First-principles data

When tungsten at an interstitial site in GaAlSb2 [P-4m2, tetragonal] (alloy with ordered site occupancies) is calculated with r2SCAN+rVV10 with HSE06 band edges (remark: a lower state may be missing), the minimum stable charge state is 0.00 e.